Relaxed structures from a DFT study of an adatom of N on free-standing monolayer MoSi2N4

They can include metastable forms and reference structures, such as a clean host or a free molecule. Learned potentials proposed many of the starting structures, and made any amorphous part.

A slab (Mo36N145Si72, charge -1), relaxed in HSE06:
253
Lattice="17.2989 0 0 -8.6494 14.9813 0 0 0 23" pbc="T T F"
N 1.434 0.836 7.639
N 4.319 0.835 7.626
N 7.208 0.835 7.62
N 10.097 0.835 7.626
N 12.982 0.836 7.639
N 15.857 0.836 7.642
N -0.003 3.326 7.632
N 2.878 3.326 7.619
N 5.764 3.326 7.61
N 8.651 3.326 7.61
N 11.537 3.326 7.619
N 14.419 3.326 7.632
N -1.442 5.824 7.617
N 1.438 5.823 7.61
N 4.321 5.821 7.601
N 7.208 5.821 7.599
N 10.094 5.821 7.601
N 12.978 5.823 7.61
N -2.882 8.326 7.608
N -0.002 8.326 7.608
N 2.879 8.323 7.599
N 5.764 8.319 7.595
N 8.652 8.319 7.594
N 11.537 8.323 7.599
N -4.325 10.825 7.612
N -1.442 10.827 7.614
N 1.441 10.825 7.612
N 4.322 10.821 7.601
N 7.208 10.819 7.599
N 10.094 10.821 7.601
N -5.771 13.323 7.624
N -2.886 13.324 7.621
N 0.003 13.324 7.621
N 2.888 13.323 7.624
N 5.767 13.32 7.621
N 8.648 13.32 7.621
Si 2.877 1.666 8.139
Si 5.763 1.665 8.124
Si 8.652 1.665 8.124
Si 11.539 1.666 8.139
Si -1.442 4.161 8.137
Si 1.438 4.16 8.126
Si 4.322 4.158 8.113
Si 7.208 4.157 8.11
Si 10.094 4.158 8.113
Si 12.978 4.16 8.126
Si -2.882 6.66 8.115
Si -0.001 6.66 8.115
Si 2.88 6.657 8.105
Si 5.765 6.654 8.1
Si 8.651 6.654 8.1
Si 11.536 6.657 8.105
Si -4.324 9.158 8.11
Si -1.442 9.16 8.114
Si 1.441 9.158 8.11
Si 4.322 9.154 8.1
Si 7.208 9.152 8.097
Si 10.093 9.154 8.1
Si -5.768 11.656 8.117
Si -2.884 11.658 8.12
Si 0.001 11.658 8.12
Si 2.885 11.656 8.117
Si 5.765 11.652 8.106
Si 8.65 11.652 8.106
Si -7.213 14.153 8.137
Si -4.329 14.153 8.13
Si -1.442 14.153 8.125
Si 1.446 14.153 8.13
Si 4.33 14.153 8.137
Si 7.208 14.152 8.136
Si -0.004 1.667 8.156
Si 14.42 1.667 8.156
N 4.324 4.153 9.843
N 7.208 4.151 9.841
N 10.092 4.153 9.843
N 5.766 6.649 9.83
N 8.65 6.649 9.83
N -2.882 6.667 9.845
N -0.001 6.667 9.845
N 2.882 6.66 9.835
N 11.534 6.66 9.835
N 7.208 9.144 9.826
N -4.324 9.162 9.841
N -1.442 9.164 9.845
N 1.441 9.162 9.841
N 4.321 9.152 9.831
N 10.095 9.152 9.83
N 5.759 11.642 9.835
N 8.656 11.642 9.835
N -5.769 11.658 9.848
N 2.886 11.658 9.848
N -0.009 1.671 9.888
N 2.87 1.664 9.869
N 5.762 1.661 9.855
N 8.654 1.661 9.855
N 11.546 1.664 9.869
N 14.425 1.671 9.888
N -1.442 4.165 9.866
N 1.438 4.161 9.854
N 12.978 4.161 9.854
N -2.885 11.66 9.851
N 0.002 11.66 9.851
N -7.217 14.158 9.869
N -4.333 14.154 9.86
N -1.442 14.152 9.856
N 1.449 14.154 9.86
N 4.334 14.158 9.869
N 7.208 14.151 9.863
Mo 2.873 0.002 11.1
Mo 5.763 0.001 11.088
Mo 8.653 0.001 11.088
Mo 11.543 0.002 11.1
Mo 14.423 0.006 11.114
Mo 17.292 0.006 11.114
Mo -1.442 2.507 11.13
Mo 1.429 2.504 11.111
Mo 4.318 2.494 11.089
Mo 7.208 2.492 11.082
Mo 10.098 2.494 11.089
Mo 12.987 2.504 11.111
Mo -2.885 5.007 11.082
Mo 0.002 5.007 11.082
Mo 2.887 4.997 11.069
Mo 5.767 4.987 11.069
Mo 8.649 4.987 11.069
Mo 11.529 4.997 11.069
Mo -4.327 7.498 11.072
Mo -1.442 7.501 11.078
Mo 1.443 7.498 11.072
Mo 4.326 7.487 11.061
Mo 7.208 7.479 11.058
Mo 10.09 7.487 11.061
Mo -5.768 9.989 11.072
Mo -2.884 9.994 11.078
Mo 0.001 9.994 11.078
Mo 2.885 9.989 11.072
Mo 5.765 9.973 11.059
Mo 8.651 9.973 11.059
Mo -4.329 12.488 11.085
Mo -1.442 12.489 11.083
Mo 1.446 12.488 11.085
Mo 4.33 12.484 11.084
Mo 7.208 12.457 11.057
Mo 10.086 12.484 11.084
N 2.874 1.667 12.333
N 5.764 1.664 12.317
N 8.652 1.664 12.317
N 11.542 1.667 12.333
N -1.442 4.199 12.32
N 1.459 4.191 12.301
N 4.327 4.164 12.305
N 7.208 4.158 12.304
N 10.089 4.164 12.305
N 12.956 4.191 12.3
N -2.887 6.676 12.308
N 0.004 6.676 12.308
N 2.891 6.665 12.296
N 5.768 6.652 12.292
N 8.648 6.652 12.292
N 11.524 6.665 12.296
N 4.327 9.145 12.294
N 7.208 9.136 12.287
N 10.088 9.145 12.294
N -4.329 9.162 12.305
N -1.442 9.166 12.309
N 1.446 9.162 12.305
N 5.767 11.62 12.297
N 8.649 11.62 12.297
N -5.772 11.65 12.311
N -2.885 11.657 12.313
N 0.002 11.657 12.313
N 2.889 11.65 12.311
N -7.22 14.146 12.334
N -4.329 14.149 12.322
N 1.445 14.149 12.322
N 4.337 14.146 12.334
N 7.208 14.067 12.284
N -1.442 14.15 12.317
N -0.009 1.694 12.384
N 14.424 1.694 12.384
Si 1.457 4.21 14.03
Si 4.322 4.159 14.04
Si 7.208 4.153 14.037
Si 10.094 4.159 14.04
Si 12.959 4.21 14.03
Si 5.766 6.645 14.025
Si 8.649 6.645 14.025
Si -2.888 6.686 14.045
Si 0.004 6.686 14.045
Si 2.89 6.671 14.03
Si 11.526 6.671 14.03
Si 4.319 9.134 14.026
Si 7.208 9.122 14.019
Si 10.097 9.134 14.026
Si -4.327 9.169 14.039
Si -1.442 9.174 14.043
Si 1.444 9.169 14.039
Si 5.746 11.578 14.031
Si 8.67 11.578 14.031
Si -5.77 11.658 14.046
Si -2.885 11.665 14.047
Si 0.002 11.665 14.047
Si 2.887 11.658 14.046
Si 7.208 13.901 13.995
Si 2.841 1.668 14.072
Si 5.756 1.663 14.051
Si 8.66 1.663 14.051
Si 11.574 1.668 14.072
Si -1.441 4.215 14.066
Si -7.24 14.159 14.072
Si -4.339 14.157 14.057
Si -1.442 14.156 14.051
Si 1.456 14.157 14.057
Si 4.357 14.159 14.072
Si -0.099 1.715 14.231
Si 14.515 1.715 14.231
N 15.857 0.523 14.265
N 7.208 0.838 14.55
N 2.882 3.345 14.543
N 5.765 3.33 14.543
N 8.65 3.33 14.543
N 11.534 3.346 14.543
N 0.037 3.458 14.525
N 14.379 3.458 14.524
N 4.326 5.827 14.531
N 7.208 5.819 14.531
N 10.09 5.827 14.531
N -1.442 5.888 14.549
N 1.457 5.872 14.537
N 12.959 5.872 14.537
N 2.882 8.327 14.536
N 5.764 8.305 14.525
N 8.652 8.305 14.525
N 11.534 8.327 14.536
N -2.886 8.352 14.543
N 0.003 8.352 14.543
N -4.326 10.831 14.544
N -1.442 10.837 14.546
N 1.443 10.831 14.544
N 4.306 10.781 14.54
N 7.208 10.772 14.526
N 10.11 10.781 14.54
N 1.408 0.838 14.594
N 4.309 0.84 14.555
N 10.107 0.84 14.555
N 13.008 0.838 14.594
N 5.739 13.206 14.554
N 8.677 13.206 14.554
N -5.779 13.319 14.552
N -2.887 13.327 14.551
N 0.004 13.327 14.551
N 2.896 13.319 14.552
N 15.857 1.548 15.406

A slab (Mo36N145Si72, charge -2, net moment 1 μB), relaxed in r2SCAN+rVV10:
253
Lattice="17.3378 0 0 -8.6689 15.015 0 0 0 23" pbc="T T F"
N 1.445 0.841 6.781
N 4.334 0.835 6.801
N 7.224 0.834 6.802
N 10.115 0.835 6.802
N 13.005 0.835 6.804
N 15.894 0.834 6.804
N 0 3.338 6.802
N 2.89 3.339 6.799
N 5.779 3.337 6.801
N 8.669 3.337 6.801
N 11.559 3.337 6.802
N 14.449 3.336 6.804
N -1.445 5.839 6.803
N 1.445 5.84 6.801
N 4.335 5.84 6.8
N 7.225 5.84 6.801
N 10.114 5.84 6.802
N 13.004 5.839 6.803
N -2.89 8.342 6.802
N 0 8.342 6.801
N 2.889 8.342 6.8
N 5.779 8.342 6.801
N 8.67 8.343 6.803
N 11.559 8.343 6.803
N -4.333 10.844 6.801
N -1.444 10.844 6.801
N 1.445 10.845 6.801
N 4.334 10.844 6.801
N 7.223 10.844 6.8
N 10.114 10.845 6.803
N -5.774 13.344 6.781
N -2.888 13.346 6.8
N 0.001 13.347 6.801
N 2.89 13.347 6.802
N 5.778 13.346 6.801
N 8.663 13.344 6.781
Si 0.003 1.667 7.317
Si 2.887 1.667 7.315
Si 5.776 1.667 7.314
Si 8.668 1.668 7.311
Si 11.561 1.668 7.312
Si 14.452 1.667 7.317
Si -1.442 4.169 7.315
Si 1.445 4.17 7.314
Si 4.333 4.17 7.311
Si 7.223 4.171 7.31
Si 10.114 4.171 7.31
Si 13.005 4.17 7.313
Si -2.889 6.674 7.312
Si 0 6.673 7.312
Si 2.889 6.673 7.31
Si 5.779 6.674 7.31
Si 8.669 6.675 7.311
Si 11.559 6.675 7.312
Si -4.335 9.179 7.314
Si -1.445 9.177 7.312
Si 1.445 9.176 7.31
Si 4.335 9.177 7.31
Si 7.225 9.179 7.313
Si 10.114 9.18 7.316
Si -5.779 11.682 7.316
Si -2.891 11.68 7.314
Si -0.001 11.679 7.311
Si 2.89 11.679 7.311
Si 5.781 11.679 7.314
Si 8.669 11.682 7.316
Si -7.224 14.181 7.279
Si -4.337 14.18 7.315
Si -1.447 14.18 7.312
Si 1.445 14.181 7.311
Si 4.337 14.18 7.314
Si 7.227 14.179 7.317
N 0.005 1.669 9.041
N 2.885 1.67 9.038
N 5.778 1.667 9.041
N 8.669 1.668 9.039
N 11.56 1.668 9.04
N 14.452 1.667 9.044
N -1.443 4.169 9.042
N 1.445 4.172 9.041
N 4.333 4.171 9.039
N 7.224 4.171 9.038
N 10.115 4.171 9.039
N 13.005 4.171 9.041
N -2.889 6.674 9.04
N 0 6.674 9.04
N 2.889 6.674 9.039
N 5.779 6.674 9.038
N 8.67 6.675 9.039
N 11.559 6.675 9.04
N -4.335 9.179 9.042
N -1.444 9.177 9.04
N 1.445 9.176 9.039
N 4.334 9.176 9.039
N 7.224 9.178 9.04
N 10.114 9.179 9.043
N -5.777 11.683 9.04
N -2.889 11.679 9.041
N 0 11.678 9.039
N 2.889 11.678 9.039
N 5.779 11.678 9.041
N 8.666 11.682 9.04
N -7.225 14.181 8.993
N -4.336 14.177 9.038
N -1.447 14.18 9.04
N 1.445 14.18 9.039
N 4.337 14.181 9.041
N 7.226 14.177 9.041
Mo 5.773 -0.001 10.287
Mo 8.667 -0.001 10.284
Mo 11.561 -0.001 10.285
Mo -1.438 2.498 10.292
Mo 1.446 2.499 10.29
Mo 4.331 2.499 10.286
Mo 7.222 2.501 10.284
Mo 10.114 2.502 10.284
Mo 13.007 2.501 10.287
Mo -2.887 5.004 10.286
Mo 0.001 5.004 10.287
Mo 2.889 5.004 10.285
Mo 5.778 5.005 10.283
Mo 8.669 5.006 10.284
Mo 11.56 5.006 10.285
Mo -4.334 7.511 10.286
Mo -1.444 7.508 10.286
Mo 1.445 7.508 10.285
Mo 4.334 7.508 10.284
Mo 7.224 7.51 10.283
Mo 10.114 7.511 10.286
Mo -5.781 10.018 10.29
Mo -2.89 10.012 10.286
Mo 0 10.011 10.285
Mo 2.89 10.01 10.285
Mo 5.78 10.011 10.285
Mo 8.67 10.016 10.288
Mo -7.224 12.545 10.278
Mo -4.339 12.516 10.29
Mo -1.447 12.513 10.286
Mo 1.445 12.512 10.285
Mo 4.336 12.513 10.286
Mo 7.228 12.515 10.291
Mo -8.64 14.999 10.28
Mo -5.807 14.999 10.276
Mo 5.786 15.013 10.291
N -7.223 14.181 11.443
N 0.016 1.657 11.544
N 2.88 1.658 11.536
N 5.777 1.667 11.529
N 8.669 1.668 11.528
N 11.559 1.668 11.529
N 14.451 1.667 11.532
N -1.444 4.172 11.53
N 1.446 4.174 11.53
N 4.336 4.172 11.527
N 7.224 4.171 11.527
N 10.114 4.171 11.528
N 13.005 4.171 11.529
N -2.889 6.674 11.529
N 0.001 6.675 11.53
N 2.89 6.674 11.529
N 5.779 6.674 11.527
N 8.669 6.674 11.528
N 11.559 6.675 11.529
N -4.334 9.177 11.53
N -1.444 9.177 11.53
N 1.445 9.176 11.53
N 4.334 9.176 11.529
N 7.223 9.175 11.528
N 10.114 9.18 11.531
N -5.783 11.698 11.542
N -2.888 11.679 11.53
N 0 11.679 11.53
N 2.889 11.678 11.53
N 5.777 11.677 11.53
N 8.672 11.693 11.538
N -4.351 14.177 11.538
N -1.445 14.181 11.528
N 1.444 14.181 11.528
N 4.333 14.181 11.529
N 7.241 14.174 11.542
Si 0.037 1.626 13.288
Si 2.861 1.628 13.275
Si 5.764 1.66 13.264
Si 8.665 1.666 13.261
Si 11.564 1.666 13.262
Si 14.466 1.659 13.267
Si -1.435 4.161 13.264
Si 1.446 4.157 13.268
Si 4.327 4.161 13.261
Si 7.22 4.169 13.26
Si 10.114 4.171 13.261
Si 13.009 4.168 13.263
Si -2.889 6.675 13.263
Si 0.001 6.67 13.264
Si 2.889 6.67 13.263
Si 5.778 6.674 13.261
Si 8.669 6.679 13.261
Si 11.559 6.679 13.262
Si -4.34 9.192 13.264
Si -1.449 9.18 13.264
Si 1.444 9.176 13.263
Si 4.337 9.178 13.263
Si 7.228 9.187 13.262
Si 10.115 9.195 13.266
Si -5.801 11.738 13.286
Si -2.905 11.688 13.269
Si -0.005 11.681 13.263
Si 2.892 11.68 13.263
Si 5.79 11.685 13.268
Si 8.687 11.721 13.278
Si -4.394 14.173 13.28
Si -1.461 14.179 13.262
Si 1.444 14.18 13.262
Si 4.347 14.178 13.263
Si 7.273 14.172 13.285
N 4.332 0.833 13.767
N 7.222 0.835 13.761
N 10.114 0.835 13.762
N 13.006 0.834 13.762
N 15.899 0.831 13.767
N 0.001 3.331 13.758
N 2.892 3.331 13.754
N 5.779 3.335 13.761
N 8.669 3.337 13.762
N 11.559 3.337 13.763
N 14.45 3.335 13.763
N -1.445 5.838 13.764
N 1.445 5.838 13.764
N 4.335 5.838 13.762
N 7.225 5.839 13.761
N 10.114 5.84 13.762
N 13.003 5.839 13.763
N -2.893 8.344 13.764
N -0.001 8.342 13.764
N 2.89 8.342 13.764
N 5.78 8.341 13.762
N 8.67 8.344 13.761
N 11.557 8.344 13.763
N -1.448 10.847 13.764
N 1.444 10.845 13.764
N 4.335 10.845 13.764
N 7.228 10.844 13.754
N 10.114 10.849 13.767
N -4.343 10.851 13.757
N -0.003 13.349 13.763
N 2.889 13.348 13.763
N 5.782 13.349 13.757
N -2.898 13.353 13.756
N 1.455 0.846 13.852
N 8.653 13.331 13.85
N -5.78 13.353 13.856
Si -7.264 14.188 14.567
N -7.43 14.197 16.219

A slab (Mo36N145Si72, charge -2, net moment 3 μB), relaxed in r2SCAN+rVV10:
253
Lattice="17.3378 0 0 -8.6689 15.015 0 0 0 23" pbc="T T F"
N 1.445 0.84 6.889
N 4.335 0.835 6.905
N 7.224 0.835 6.905
N 10.114 0.835 6.904
N 13.003 0.835 6.905
N 15.893 0.835 6.905
N 0 3.339 6.903
N 2.89 3.338 6.903
N 5.78 3.337 6.905
N 8.669 3.337 6.904
N 11.558 3.337 6.904
N 14.448 3.337 6.905
N -1.445 5.84 6.904
N 1.445 5.841 6.903
N 4.335 5.84 6.904
N 7.225 5.839 6.904
N 10.114 5.84 6.904
N 13.003 5.839 6.904
N -2.89 8.342 6.904
N 0 8.342 6.903
N 2.89 8.342 6.903
N 5.779 8.342 6.903
N 8.669 8.342 6.905
N 11.558 8.342 6.905
N -4.333 10.844 6.903
N -1.444 10.844 6.902
N 1.445 10.845 6.903
N 4.334 10.844 6.903
N 7.223 10.844 6.903
N 10.114 10.845 6.905
N -5.775 13.345 6.889
N -2.888 13.347 6.903
N 0.001 13.347 6.903
N 2.889 13.347 6.903
N 5.778 13.347 6.903
N 8.665 13.345 6.889
Si 0.002 1.668 7.417
Si 2.888 1.668 7.418
Si 5.777 1.668 7.417
Si 8.668 1.668 7.415
Si 11.559 1.668 7.415
Si 14.45 1.668 7.417
Si -1.444 4.17 7.415
Si 1.445 4.17 7.414
Si 4.333 4.17 7.415
Si 7.223 4.171 7.415
Si 10.114 4.171 7.415
Si 13.004 4.171 7.415
Si -2.889 6.674 7.415
Si 0 6.673 7.414
Si 2.89 6.673 7.414
Si 5.779 6.674 7.415
Si 8.669 6.675 7.415
Si 11.559 6.675 7.415
Si -4.335 9.178 7.415
Si -1.445 9.176 7.414
Si 1.445 9.176 7.414
Si 4.335 9.177 7.414
Si 7.224 9.178 7.415
Si 10.114 9.179 7.417
Si -5.779 11.681 7.417
Si -2.89 11.679 7.414
Si 0 11.679 7.414
Si 2.89 11.679 7.414
Si 5.78 11.679 7.415
Si 8.669 11.681 7.418
Si -7.224 14.181 7.388
Si -4.336 14.18 7.418
Si -1.446 14.181 7.415
Si 1.445 14.181 7.414
Si 4.336 14.181 7.415
Si 7.226 14.18 7.417
N 0.004 1.669 9.142
N 2.885 1.667 9.142
N 5.779 1.669 9.144
N 8.667 1.669 9.143
N 11.56 1.667 9.143
N 14.451 1.668 9.144
N -1.444 4.168 9.143
N 1.446 4.173 9.142
N 4.332 4.17 9.143
N 7.224 4.169 9.143
N 10.115 4.172 9.143
N 13.002 4.171 9.143
N -2.888 6.675 9.142
N -0.002 6.675 9.142
N 2.89 6.673 9.142
N 5.781 6.675 9.142
N 8.668 6.675 9.143
N 11.558 6.673 9.143
N -4.337 9.179 9.143
N -1.444 9.175 9.142
N 1.446 9.177 9.142
N 4.333 9.177 9.142
N 7.225 9.176 9.143
N 10.115 9.179 9.144
N -5.777 11.682 9.142
N -2.888 11.679 9.142
N -0.001 11.679 9.142
N 2.89 11.677 9.142
N 5.78 11.679 9.142
N 8.666 11.684 9.142
N -7.223 14.182 9.107
N -4.338 14.178 9.142
N -1.446 14.18 9.142
N 1.446 14.182 9.142
N 4.335 14.182 9.142
N 7.227 14.176 9.142
Mo 5.774 0 10.387
Mo 8.668 0 10.386
Mo 11.56 0 10.386
Mo 14.454 -0.001 10.387
Mo -1.441 2.498 10.387
Mo 1.444 2.501 10.387
Mo 4.331 2.498 10.387
Mo 7.222 2.502 10.387
Mo 10.114 2.503 10.387
Mo 13.006 2.502 10.387
Mo -2.889 5.004 10.386
Mo 0.001 5.005 10.386
Mo 2.889 5.004 10.386
Mo 5.778 5.005 10.386
Mo 8.669 5.006 10.387
Mo 11.559 5.006 10.387
Mo -4.335 7.51 10.386
Mo -1.445 7.508 10.386
Mo 1.445 7.508 10.386
Mo 4.335 7.508 10.386
Mo 7.225 7.51 10.386
Mo 10.114 7.511 10.387
Mo -5.781 10.016 10.388
Mo -2.89 10.012 10.386
Mo 0 10.01 10.386
Mo 2.89 10.011 10.386
Mo 5.78 10.011 10.386
Mo 8.67 10.016 10.388
Mo -7.224 12.544 10.382
Mo -4.336 12.513 10.387
Mo -1.446 12.513 10.386
Mo 1.445 12.513 10.386
Mo 4.335 12.514 10.386
Mo 7.226 12.514 10.387
Mo -8.642 15 10.382
Mo -5.807 15 10.382
N 0.011 1.66 11.634
N 2.878 1.658 11.634
N 5.777 1.668 11.631
N 8.667 1.669 11.629
N 11.559 1.667 11.63
N 14.453 1.668 11.631
N -1.445 4.169 11.628
N 1.446 4.174 11.628
N 4.333 4.172 11.628
N 7.224 4.17 11.629
N 10.115 4.172 11.63
N 13.003 4.172 11.63
N -2.888 6.675 11.629
N -0.002 6.675 11.629
N 2.89 6.672 11.629
N 5.781 6.675 11.629
N 8.668 6.675 11.63
N 11.559 6.673 11.63
N -4.336 9.177 11.629
N -1.445 9.175 11.629
N 1.446 9.177 11.629
N 4.333 9.177 11.629
N 7.225 9.175 11.629
N 10.115 9.181 11.631
N -5.781 11.693 11.634
N -2.887 11.679 11.629
N -0.001 11.679 11.629
N 2.89 11.677 11.629
N 5.779 11.679 11.628
N 8.67 11.695 11.634
N -7.224 14.182 11.574
N -4.35 14.176 11.634
N -1.445 14.18 11.628
N 1.446 14.182 11.629
N 4.333 14.182 11.629
N 7.239 14.174 11.634
Si 0.01 1.653 13.357
Si 2.879 1.653 13.356
Si 5.773 1.665 13.361
Si 8.667 1.668 13.359
Si 11.561 1.668 13.359
Si 14.455 1.665 13.361
Si -1.441 4.168 13.357
Si 1.445 4.166 13.359
Si 4.331 4.168 13.357
Si 7.222 4.17 13.359
Si 10.114 4.171 13.359
Si 13.005 4.17 13.359
Si -2.889 6.674 13.359
Si 0 6.672 13.359
Si 2.889 6.672 13.359
Si 5.779 6.674 13.359
Si 8.669 6.676 13.359
Si 11.559 6.676 13.359
Si -4.335 9.181 13.358
Si -1.446 9.177 13.359
Si 1.445 9.176 13.359
Si 4.336 9.177 13.359
Si 7.225 9.181 13.358
Si 10.114 9.184 13.361
Si -5.787 11.696 13.357
Si -2.894 11.681 13.36
Si -0.002 11.679 13.359
Si 2.891 11.679 13.359
Si 5.784 11.681 13.359
Si 8.678 11.696 13.357
Si -4.353 14.18 13.356
Si -1.45 14.18 13.357
Si 1.445 14.181 13.359
Si 4.339 14.18 13.358
Si 7.243 14.18 13.357
N 4.33 0.832 13.87
N 7.223 0.834 13.866
N 10.114 0.835 13.867
N 13.005 0.835 13.867
N 15.897 0.833 13.871
N 1.445 0.867 13.935
N -0.001 3.335 13.86
N 2.891 3.335 13.86
N 5.778 3.336 13.866
N 8.669 3.337 13.867
N 11.559 3.337 13.867
N 14.449 3.336 13.866
N -1.445 5.839 13.866
N 1.445 5.839 13.867
N 4.335 5.839 13.866
N 7.224 5.839 13.867
N 10.114 5.84 13.867
N 13.003 5.84 13.867
N -2.89 8.342 13.867
N 0 8.342 13.867
N 2.89 8.342 13.867
N 5.78 8.342 13.867
N 8.67 8.343 13.867
N 11.558 8.343 13.867
N -4.337 10.845 13.86
N -1.445 10.845 13.867
N 1.445 10.845 13.867
N 4.335 10.845 13.867
N 7.226 10.845 13.86
N 10.114 10.85 13.87
N -5.75 13.331 13.933
N -2.891 13.349 13.86
N 0 13.348 13.866
N 2.89 13.348 13.867
N 5.781 13.349 13.86
N 8.64 13.331 13.935
Si -7.224 14.182 14.324
N -7.22 14.178 16.111
